revPBE run on Pd₂AuNiGe₂ (space group P6̄m2) finished: calculated energy band gap = 0.00 eV
rSCAN run on Zr₂Ti₂CrN₅ (space group Immm) finished: density of states within about 0.2 eV of the Fermi energy = 0.341 states/eV per atom, spin polarization P close to the Fermi level = 4.24 %, largest on-site spin moment = 2.862 μ_B
DFT-PBE run on SrZn₂P₂ (space group P3̄m1) finished: electron effective mass m* = 0.33 m0
DFT-PBEsol run on VNiCu (space group Imm2) finished: E_form = -0.09 eV per atom
DFT-PBE run on VNbCN (space group R3m), -1.6% biaxial strain in the (0001) plane finished: density of states within about 0.2 eV of the Fermi energy = 0.432 states/eV per atom, average band velocity magnitude at EF = 4.625 10⁵ m/s, strain energy = 9.571 meV/atom, average of the two in-plane principal stresses (tension taken as positive) = -9.610 GPa
PET-OMat-S (machine-learned potential) run on YGaP2 (space group P3m1) (remark: without LO-TO splitting) finished: top zone-centre optical mode = 332 cm^-1
DFT-PBEsol run on YGaAlN₃ (space group Cm), +3% shear strain between [001] and [100] finished: ⟨dNN⟩ = 1.965 Å, shortest Al–neighbor distance in the first coordination shell = 1.884 Å, longest Al bond length in the first coordination shell = 1.940 Å
DFT (LDA) run on Pb₂OSe (space group P4̄m2) finished: lowest optical phonon frequency at Γ (imaginary shown as negative) = -163.0 cm^-1
DFT-r2SCAN run on β-PbO2 (space group P42/mnm), -3% uniaxial strain along [001] finished: strain energy = 7.360 meV/atom, uniaxial stress σ (positive in tension) = -5.665 GPa
DFT-PBEsol run on Ga₆Al₂P₇As (space group P3m1), +2.25% biaxial strain in the (0001) plane, other dimensions held finished: calculated smallest valence-to-conduction band gap at the same k-point = 0.950 eV
DFT-PBEsol run on c-boron phosphide, -1.5% biaxial strain in the (111) plane finished: strain energy = 7.763 meV/atom, average of the two in-plane principal stresses (tension taken as positive) = -7.251 GPa
MACE-MPA-0 (machine-learned potential) run on Bi2RuAlO6 (space group R-3) finished: lowest optical phonon frequency at Γ (imaginary shown as negative) = 87.29 cm^-1